Crystal & Space group & Functional & Volume [Å³ per atom] \\
\hline
MnZrV2O6 & P1 & r2SCAN+U & 11.1 \\
Bi3InSe6 & Cmc21 & r2SCAN+rVV10 & 28.5 \\